Calculated properties

Compound & Case & Method & Remark & Conduction band minimum of MoS$_{2}$ relative to the vacuum level below the polar layer [eV] \\
\hline
ML MoS$_{2}$/ML Al$_{2}$Se$_{3}$ vdW heterostructure (Al$_{2}$Se$_{3}$ in the polar α-In$_{2}$Se$_{3}$ phase) & 2×2 on √3×√3 cells, rotated by 30°, the polar layer strained to fit, the polar layer's dipole towards MoS2, which lies on its fourfold side & r2SCAN+rVV10 & not checked against measurements & -6.270 \\